DFT results

An O atom (bonded to 1 Si at 1.64 Å, 1 Hf at 2.15 Å and 1 Zr at 2.21 Å; 3.0 Å from the defect's centre; 0.1 Å into the orthorhombic Hf0.5Zr0.5O2 from the interface) at an O vacancy with added F (charge +1; 0.7 Å into the orthorhombic Hf0.5Zr0.5O2 from the interface) in a stack of orthorhombic Hf$_{0.5}$Zr$_{0.5}$O$_{2}$(100)/amorphous SiO$_{2}$ stack was studied in HSE06 ΔSCF (remark: atoms' shifts narrowly missed their lab check; one small model of the interface; the alloy is an ordered stand-in), where its change in the same atom's O 1s binding energy on introducing the defect equals 0.37 eV.
Within r2SCAN ΔSCF on HSE06 geometries, an O atom (bonded to 1 H at 0.98 Å, 1 Si at 1.68 Å and 1 Hf at 2.33 Å; bonded to the added H; 1.5 Å into the amorphous SiO2 from the interface) at an O vacancy with added 2 H (charge +4; 0.1 Å into the amorphous SiO2 from the interface) in a stack of monoclinic HfO2(001) on amorphous SiO2 (remark: atoms' shifts narrowly missed their lab check; one small model of the interface; the passivant doesn't stay bonded at the defect) is found to have a change in the same atom's O 1s binding energy on introducing the defect of 4.15 eV.
An O atom (bonded to H and C, and to Pt of the surface) of intact adsorbed EtOH on clean Pt(111) surface (coverage 0.94 per nm²) was studied in r2SCAN ΔSCF on r2SCAN+rVV10 geometries (remark: not checked against measurements), where its core-level O 1s binding-energy shift (relative to O bonded to H and C in gaseous EtOH, after adding the adsorbate-free surface's work function) equals -0.75 eV, its initial-state part of the O 1s shift (relative to O bonded to H and C in gaseous EtOH, after adding the adsorbate-free surface's work function) equals 2.68 eV and its final-state (screening) part of the O 1s shift (relative to O bonded to H and C in gaseous EtOH, after adding the adsorbate-free surface's work function) equals -3.43 eV.
Within r2SCAN ΔSCF, an O atom (of a hydroxyl; neighbours In at 2.10 Å (which has 5 O), In at 2.23 Å (6 O); H at 0.969 Å; 0.97 Å from the defect) at interstitial H (charge -1; as a hydroxyl; nearest metals In at 2.5 Å, In at 2.6 Å, In at 2.6 Å, Ga at 2.7 Å and Zn at 3.0 Å) in amorphous phase of In-Ga-Zn-O with 5:1:3 cation stoichiometry (remark: a learned potential made the glass; it may ionize in a larger cell; metals trap two of the electrons, and in HSE06 such forms are almost never as stable as charge +1; without the cell's charged background, about 0.2 eV higher per unit of positive charge) is found to have a ΔBE(O 1s) relative to the O mean in the defect-free film of 1.70 eV.
Nb incorporated on the Zr sublattice neighboring F in an interstitial position in monoclinic zirconia (charge 0, atom: O with 1 Nb at 1.92 Å and 2 Zr at 2.16 to 2.24 Å, 1.9 Å from the defect) was studied in r2SCAN ΔSCF (remark: such values missed their lab check), where its O 1s BE shift referenced to the same crystallographic site in the pristine host equals 0.52 eV, its O 1s XPS chemical shift vs. the mean of all oxygen sites in the defect-free crystal equals 0.30 eV, its O 1s initial-state CLS vs. the equivalent site in defect-free bulk equals 0.68 eV and its core-hole screening component of the oxygen 1s XPS chemical shift vs. the same crystallographic site in the defect-free crystal equals -0.16 eV.
Within HSE06 ΔSCF on r2SCAN geometries, Si on Y's site next to a vacancy of O in cubic Y2O3 (space group Ia-3) (charge +3, on the Y site with 6 O at 2.25 to 2.33 Å, atom: O with 1 Si at 1.67 Å and 3 Y at 2.37 to 2.94 Å, 1.7 Å from the defect) (remark: such values missed their lab check) is found to have an O 1s core-level shift relative to the perfect crystal of 1.81 eV.
An O atom (of a hydroxyl; neighbours Ga at 1.89 Å (which has 4 O), Ga at 2.14 Å (5 O); H at 0.979 Å; 0.98 Å from the defect) at interstitial H (charge +1; as a hydroxyl; nearest metals Ga at 2.3 Å, Ga at 2.6 Å, Ga at 2.7 Å, Ga at 3.1 Å and Ga at 3.3 Å) in amorphous gallium zinc oxide with an atomic Ga:Zn ratio of 2:1 was studied in HSE06 ΔSCF on r2SCAN geometries (remark: a learned potential made the glass; includes a lasting rearrangement of the glass; without the cell's charged background, about 0.2 eV higher per unit of positive charge), where its ΔBE(O 1s) relative to the O mean in the defect-free film equals 1.24 eV.
An O atom (of a hydroxyl; neighbours Zn at 1.90 Å (which has 4 O), Zn at 2.03 Å (4 O), Zn at 2.19 Å (4 O); H at 1.001 Å; 1.0 Å from the defect) at interstitial H (charge -1; as a hydroxyl; nearest metals Zn at 2.4 Å, Zn at 2.5 Å, Zn at 2.6 Å, Zn at 2.7 Å and In at 2.8 Å) in amorphous phase of In-Ga-Zn-O with 1:1:2 cation stoichiometry was studied in HSE06 ΔSCF on r2SCAN geometries (remark: a learned potential made the glass; it may ionize in a larger cell; metals trap two of the electrons, and in HSE06 such forms are almost never as stable as charge +1; without the cell's charged background, about 0.2 eV higher per unit of positive charge), where its ΔBE(O 1s) relative to the O mean in the defect-free film equals 0.41 eV.
An O atom (bonded to 3 Zn at 1.92 to 2.09 Å and 1 In at 2.10 Å; 2.9 Å from the defect's centre; 0.2 Å into the amorphous InGaZnO4 from the interface) at an O vacancy with added F (charge +1; 0.9 Å into the amorphous InGaZnO4 from the interface) in a stack of amorphous HfO2 on amorphous InGaZnO4 was studied in r2SCAN ΔSCF on HSE06 geometries (remark: atoms' shifts narrowly missed their lab check; one small model of the interface; includes a wider rearrangement of the stack), where its O 1s CLS vs. mean BE inside defect-free a-InGaZnO$_{4}$ equals -0.15 eV.
Within HSE06 ΔSCF on r2SCAN geometries, an O atom (neighbours Ga at 1.86 Å (which has 4 O), In at 2.14 Å (6 O), In at 2.32 Å (6 O), In at 2.39 Å (6 O)) in amorphous In-Ga oxide (In:Ga = 3:1) (defect-free, quenched sample 7) (remark: not checked against measurements; a learned potential made the glass) is found to have a ΔBE(O 1s) relative to the O mean in the defect-free film of -0.03 eV.
Within PBEsol ΔSCF on r2SCAN+rVV10 geometries, an O atom (in CO2; bonded to C, and to 3 Ti of the surface) of reacted CO2 (turned into CHNO2 (with NH from the slab, on Ti)) on (111) surface of TiN with a full NH overlayer where the next nitrogen layer would lie (coverage 1.08 per nm²) (remark: not checked against measurements; an idealized termination; other products may be lower) is found to have a BE(O 1s) + Φ(adsorbate-free surface) − BE(O 1s, O bonded to C in CO$_{2}$ gas) of -7.20 eV.
Within r2SCAN ΔSCF on r2SCAN+rVV10 geometries, an O atom (bonded to C, and to Al of the surface; accepting an H bond from O) of intact adsorbed acetylacetone (enol) on bare α-Al2O3(1-102) (coverage 0.82 per nm²) (remark: not checked against measurements; at best metastable, as a reacted form is lower) is found to have an O 1s binding energy shift relative to O bonded to C in gas-phase acetylacetone of 1.07 eV, an initial-state part of the O 1s shift (relative to O bonded to C in gaseous Hacac) of 2.04 eV and a final-state effect on the O 1s binding-energy shift with respect to O bonded to C in gaseous acetylacetone of -0.97 eV.
Within HSE06 ΔSCF, an O atom (bonded to 3 Zr at 2.06 to 2.11 Å; 3.5 Å from the defect's centre; 4.9 Å into the amorphous ZrO2 from the interface) at interstitial H (charge +1; 5.1 Å into the amorphous ZrO2 from the interface) in a stack of amorphous ZrO2 on amorphous Al2O3 (remark: atoms' shifts narrowly missed their lab check; one small model of the interface; includes a wider rearrangement of the stack) is found to have an O 1s CLS vs. mean BE inside defect-free a-ZrO$_{2}$ of 0.13 eV.
An O atom (neighbours Zn at 1.94 Å (which has 4 O), Zn at 2.05 Å (5 O), In at 2.18 Å (5 O), In at 2.24 Å (6 O)) in amorphous indium zinc oxide with an atomic In:Zn ratio of 1:2 (defect-free, quenched sample 5) was studied in HSE06 ΔSCF on r2SCAN geometries (remark: not checked against measurements; a learned potential made the glass), where its ΔBE(O 1s) relative to the O mean in the defect-free film equals -0.05 eV.
An O atom (bonded to 1 Al at 1.90 Å and 2 Ge at 1.90 to 1.91 Å; 4.2 Å from the defect's centre; 0.6 Å into the amorphous Al2O3 from the interface) at a Ge dangling bond (backed by three Ge) with N in place of the Ge (charge 0; 1.2 Å into the Ge from the interface) in a stack of Ge(001) with an overlayer of Al$_{2}$O$_{3}$ was studied in r2SCAN ΔSCF on HSE06 geometries (remark: atoms' shifts narrowly missed their lab check; one small model of the interface), where its change in the same atom's O 1s binding energy on introducing the defect equals -0.03 eV.
An O atom (bonded to 2 Si at 1.60 to 1.61 Å with an angle of 150°; 3.1 Å from the defect's centre; 3.6 Å into the amorphous SiO2 from the interface at the Si face (0001) of 4H-SiC) at an O vacancy with added 2 H (charge 0; 1.0 Å into the amorphous SiO2 from the interface at the Si face (0001) of 4H-SiC) in a stack of SiO$_{2}$/4H-SiC (polar faces) was studied in HSE06 ΔSCF (remark: atoms' shifts narrowly missed their lab check; one small model of the interface), where its O 1s CLS vs. mean BE inside defect-free a-SiO$_{2}$ equals -0.39 eV.
An O atom (neighbours Zn at 1.98 Å (which has 4 O), In at 2.05 Å (4 O), In at 2.07 Å (5 O); 2.35 Å from the defect) at an O vacancy (charge +2; the missing O was bonded to 2 In and 2 Zn; nearest metals In at 2.4 Å, In at 2.5 Å, Zn at 2.6 Å, Zn at 2.6 Å and Zn at 3.4 Å) in amorphous In-Zn oxide (In:Zn = 1:5) was studied in LAK ΔSCF on r2SCAN geometries (remark: not checked against measurements; a learned potential made the glass; without the cell's charged background, about 0.2 eV higher per unit of positive charge), where its ΔBE(O 1s) relative to the O mean in the defect-free film equals 0.40 eV.
Within HSE06 ΔSCF, an O atom (bonded to 2 Al at 1.70 to 1.72 Å with an angle of 145°; 2.6 Å from the defect's centre; 1.8 Å into the amorphous Al2O3 from the interface) at an O vacancy (charge 0; 0.6 Å into the amorphous In3GaZn2O8 from the interface) in a stack of a-Al$_{2}$O$_{3}$/a-In$_{3}$GaZn$_{2}$O$_{8}$ stack (remark: atoms' shifts narrowly missed their lab check; one small model of the interface) is found to have an O 1s CLS vs. mean BE inside defect-free a-Al$_{2}$O$_{3}$ of -1.15 eV.
An O atom (bonded to C, and to 2 Hf of the surface) of intact adsorbed HCOOH on amorphous HfO$_{2}$ with a surface fluorine density of 6.7 nm⁻² (coverage 0.84 per nm²) was studied in HSE06 ΔSCF on r2SCAN+rVV10 geometries (remark: not checked against measurements; one small patch, and a learned potential made the glass; the surface is metastable, as it has a lower form; at best metastable, as a reacted form is lower; a bond of the surface opens), where its O 1s binding energy shift relative to O bonded to C in gas-phase HCOOH equals 0.18 eV.
Within PBEsol ΔSCF on HSE06 geometries, an O atom (bonded to 3 Al at 1.73 to 1.86 Å; 3.0 Å from the defect's centre; 2.9 Å into the amorphous Al2O3 from the interface at the Ga face (0001) of GaN) at an O vacancy with added H (charge +1; 0.7 Å into the amorphous Al2O3 from the interface at the Ga face (0001) of GaN) in a stack of Al$_{2}$O$_{3}$/GaN(0001) (remark: atoms' shifts narrowly missed their lab check; one small model of the interface; the glass has partly ordered) is found to have an O 1s CLS vs. mean BE inside defect-free a-Al$_{2}$O$_{3}$ of -0.07 eV, an initial-state contribution to the O 1s core-level shift relative to the mean line position inside defect-free amorphous Al$_{2}$O$_{3}$ of -0.06 eV and a final-state relaxation component of the oxygen 1s photoemission shift from the average line inside the amorphous Al$_{2}$O$_{3}$ before the defect is introduced of -0.01 eV.
An O atom (bonded to C, and to Si of the surface) of intact adsorbed acetylacetone (enol) on bare Si0.5Ge0.5(100), with buckled dimers (p(2×2)) (coverage 0.82 per nm²) was studied in HSE06 ΔSCF on r2SCAN+rVV10 geometries (remark: not checked against measurements; one random arrangement of the alloy), where its O 1s binding energy shift relative to O bonded to C in gas-phase acetylacetone equals -0.46 eV.
Within r2SCAN ΔSCF on HSE06 geometries, an O atom (bonded to 2 Si at 1.67 to 1.68 Å with an angle of 168°; 1.7 Å from the defect's centre; 2.5 Å into the amorphous SiO2 from the Si/SiO2 interface at the channel's upper face) at interstitial H (charge +1; 1.0 Å into the amorphous SiO2 from the Si/SiO2 interface at the channel's upper face) in a stack of ZrO2/SiO2 on Si(001) (remark: atoms' shifts narrowly missed their lab check; one small model of the interface) is found to have a change in the same atom's O 1s binding energy on introducing the defect of 0.83 eV.
An O atom (bonded to 3 Al at 1.72 to 1.88 Å and 1 Zn at 2.08 Å; 2.4 Å from the defect's centre; 2.0 Å into the amorphous Al2O3 from the interface) at an O vacancy (charge +2; 0.1 Å into the amorphous Al2O3 from the interface) in a stack of a-Al$_{2}$O$_{3}$/a-InGaZn$_{4}$O$_{7}$ stack was studied in HSE06 ΔSCF (remark: atoms' shifts narrowly missed their lab check; one small model of the interface; includes a wider rearrangement of the stack), where its O 1s CLS vs. mean BE inside defect-free a-Al$_{2}$O$_{3}$ equals 0.87 eV.
Within HSE06 ΔSCF on r2SCAN geometries, an O atom (neighbours Ga at 1.93 Å (which has 4 O), Zn at 2.00 Å (4 O), Zn at 2.04 Å (4 O), Ga at 2.14 Å (4 O); 2.56 Å from the defect) at an O vacancy holding one H (charge +1; as H on metal; the missing O was bonded to 3 Ga; nearest metals Ga at 1.9 Å, Ga at 2.4 Å, Ga at 2.8 Å, Zn at 2.9 Å and Zn at 3.4 Å) in amorphous gallium zinc oxide with an atomic Ga:Zn ratio of 1:1 (remark: not checked against measurements; a learned potential made the glass; without the cell's charged background, about 0.2 eV higher per unit of positive charge) is found to have a ΔBE(O 1s) relative to the O mean in the defect-free film of 0.38 eV.